Ag₂CdSiTeS₃ (Cm, No. 8) by HSE06+SOC => intrinsic σ/τ at 900 K 0.00064 ×10¹⁸ per Ω m s
CuMg₁₄AlO₁₆ (Pmmm, No. 47), holes by r2SCAN+SOC (remark: The undoped crystal's own electrons and holes change the coefficient by 10 μV/K or more up to 10¹⁸ per cm³ at 900 K, and the second set's often at heavier doping and lower temperature too. Those values hang on the gap, and on giving electrons and holes the same relaxation time. r2SCAN usually makes a gap too narrow. HSE06 gives these bands a gap of 2.64 eV) => thermoelectric power at 300 K and a carrier density of 1e+18 cm⁻³ 698 μV K⁻¹, thermoelectric power at 300 K and a carrier density of 1e+19 cm⁻³ 500 μV K⁻¹, thermoelectric power at 300 K and a carrier density of 1e+20 cm⁻³ 300 μV K⁻¹, thermoelectric power at 300 K and a carrier density of 1e+21 cm⁻³ 89 μV K⁻¹
Pr₂Te₄O₁₁ (C2/c, No. 15) by r²SCAN => max. phonon frequency 819 1/cm, highest Γ-point LO phonon wavenumber 819 1/cm, centroid of the phonon DOS 320 1/cm, ΘD from the first moment of the phonon DOS 614 K, maximum phonon gap width Δω_max 123 1/cm, ZPE 59.5 meV atom⁻¹
silver lanthanum double molybdate (LaAgMo₂O₈) (I4̄, No. 82), holes by r2SCAN+SOC (remark: The holes are so heavy that they may hop rather than move in bands, which the calculation assumes) => thermoelectric power at 900 K and a carrier density of 1e+18 cm⁻³ 859 μV K⁻¹, thermoelectric power at 900 K and a carrier density of 1e+19 cm⁻³ 661 μV K⁻¹, thermoelectric power at 900 K and a carrier density of 1e+20 cm⁻³ 463 μV K⁻¹, thermoelectric power at 900 K and a carrier density of 1e+21 cm⁻³ 265 μV K⁻¹
protactinium(V) oxybromide (PaOBr₃) (C2/m, No. 12), holes by HSE06+SOC => maximum power factor per unit relaxation time (PF/τ) at 300 K 7.5 ×10¹⁰ W/(m K² s), maximum power factor per unit relaxation time (PF/τ) at 600 K 12 ×10¹⁰ W/(m K² s), maximum power factor per unit relaxation time (PF/τ) at 900 K 16 ×10¹⁰ W/(m K² s)
Mo₅Ge₃ (I4/mcm, No. 140) by r²SCAN => max. phonon frequency 326 1/cm, centroid of the phonon DOS 185 1/cm, ΘD from the first moment of the phonon DOS 355 K, maximum phonon gap width Δω_max 0 1/cm, ZPE 34.4 meV atom⁻¹, specific heat cv at 298 K 0.266 kJ/(kg K)
SrFe2(SO3)4 (P2/m), at 600 K by r2SCAN+U => third-order anharmonic force in classically sampled thermal configurations as a percent of the harmonic force 21, 100 × τ_4ph⁻¹/τ_total⁻¹ for heat-carrying modes 27, percentage of κ_lat carried by phonon coherences 30
MgSn₂O₃ (Pnma, No. 62) by r²SCAN => rms displacement of Mg along the a axis at 298 K 0.111 Å, rms displacement of Mg along the b axis at 298 K 0.081 Å, Mg c-axis RMS displacement at 298 K 0.087 Å, rms displacement of Sn along the a axis at 298 K 0.087 Å, rms displacement of Sn along the b axis at 298 K 0.085 Å, Sn c-axis RMS displacement at 298 K 0.088 Å
Mn₃TiS₆ (R3, No. 146) by r²SCAN => centroid of the phonon DOS 200 1/cm, ΘD from the first moment of the phonon DOS 384 K, maximum phonon gap width Δω_max 0 1/cm, ZPE 37.3 meV atom⁻¹, specific heat cv at 298 K 0.565 kJ/(kg K)
In₄SeS₃ (Pmn2₁, No. 31), mobile electrons by HSE06+SOC => thermoelectric power at 300 K and a carrier density of 1e+18 cm⁻³ -403 μV K⁻¹, thermoelectric power at 300 K and a carrier density of 1e+19 cm⁻³ -213 μV K⁻¹, thermoelectric power at 300 K and a carrier density of 1e+20 cm⁻³ -69 μV K⁻¹
Ba4As2S (I-42d) by r2SCAN+SOC => S (undoped, τ ∝ 1/DOS, 900 K) -610 μV K⁻¹
Ba₂LaTaO₆ (R3̄, No. 148) by r²SCAN => vibrational free energy F_vib at T = 50 K 48 meV atom⁻¹, vibrational free energy F_vib at T = 100 K 44 meV atom⁻¹, vibrational free energy F_vib at T = 200 K 28 meV atom⁻¹, vibrational free energy F_vib at T = 298 K 2 meV atom⁻¹, vibrational free energy F_vib at T = 600 K -115 meV atom⁻¹, vibrational free energy F_vib at T = 1000 K -328 meV atom⁻¹
GeO2 (Ama2), electrons by HSE06+SOC => thermoelectric power at 900 K and a carrier density of 1e+18 cm⁻³ -544 μV K⁻¹, thermoelectric power at 900 K and a carrier density of 1e+19 cm⁻³ -347 μV K⁻¹, thermoelectric power at 900 K and a carrier density of 1e+20 cm⁻³ -164 μV K⁻¹
kiddcreekite Cu₆SnWS₈, mobile electrons by r2SCAN+SOC (remark: The undoped crystal's own electrons and holes change the coefficient by 10 μV/K or more up to 10¹⁸ per cm³ at 900 K, and the second set's often at heavier doping and lower temperature too. Those values hang on the gap, and on giving electrons and holes the same relaxation time. r2SCAN usually makes a gap too narrow. HSE06 gives these bands a gap of 1.60 eV) => thermoelectric power at 300 K and a carrier density of 1e+18 cm⁻³ -302 μV K⁻¹, thermoelectric power at 300 K and a carrier density of 1e+19 cm⁻³ -130 μV K⁻¹, thermoelectric power at 300 K and a carrier density of 1e+20 cm⁻³ -42 μV K⁻¹, thermoelectric power at 300 K and a carrier density of 1e+21 cm⁻³ -49 μV K⁻¹
indium manganite (MnInO₃) (P6₃/mmc, No. 194) by r2SCAN+U (remark: In frozen waves, with the same functional and other k-points, the mode nearest to the one at 305 cm⁻¹ lies at 318, so that frequency is doubtful) => per cent change in a-axis length for a unit-cell volume change of 1 per cent 0.34, percentage change in lattice constant c for a volume change of 1% 0.32
CdZn₂Te₃ (Cc, No. 9) by HSE06+SOC => intrinsic σ/τ at 900 K 9.1e-05 ×10¹⁸ per Ω m s
Ag₂InAlO₄ (P3̄m1, No. 164), holes by HSE06+SOC => thermoelectric power at 600 K and a carrier density of 1e+18 cm⁻³ 827 μV K⁻¹, thermoelectric power at 600 K and a carrier density of 1e+19 cm⁻³ 629 μV K⁻¹, thermoelectric power at 600 K and a carrier density of 1e+20 cm⁻³ 430 μV K⁻¹, thermoelectric power at 600 K and a carrier density of 1e+21 cm⁻³ 230 μV K⁻¹
SrV2O6 (Pnma), at 600 K by r²SCAN => median group velocity of heat-carrying phonons along the direction of highest thermal conductivity 2.4 km s⁻¹, median phonon scattering time for heat-carrying modes in the direction of best heat conduction 1.0 ps
hafnium tin carbide MAX phase (P6₃/mmc, No. 194) by r²SCAN => a-axis resistivity at 300 K 13 μΩ cm, resistivity parallel to c at 300 K 27 μΩ cm
Mg2CdZnSe4 (I-42m) by r2SCAN+rVV10 and r2SCAN => electron Fröhlich parameter αe 0.569, Eb (electron polaron) 19 meV, electron polaron mass 0.19 m_0, Fröhlich electron-phonon coupling parameter for holes 1.36, binding energy E_pol of a hole polaron 45 meV, mean longitudinal optical phonon energy 33 meV
CsSmO₂ (P6₃/mmc, No. 194) by r²SCAN => Cs c-axis RMS displacement at 298 K 0.120 Å, Cs RMS displacement ⊥ c at 298 K 0.097 Å, Sm c-axis RMS displacement at 298 K 0.084 Å, Sm RMS displacement ⊥ c at 298 K 0.068 Å, O c-axis RMS displacement at 298 K 0.093 Å, O RMS displacement ⊥ c at 298 K 0.087 Å
BaYCuFeO₅ (P4mm, No. 99) by r2SCAN+U => specific heat cv at 298 K 0.435 kJ/(kg K)
Cu3VTeS3 (R3m), at 300 K by r²SCAN => Λ_median of heat-carrying phonons 110 nm, median group velocity of heat-carrying phonons 2.1 km s⁻¹, median τph (heat carriers) 50 ps
moganite-type AlPO4 (P2/c) by r²SCAN => one-dimensional rms displacement of Al atoms at 298 K 0.088 Å, one-dimensional rms displacement of P atoms at 298 K 0.087 Å, one-dimensional rms displacement of O atoms at 298 K 0.116 Å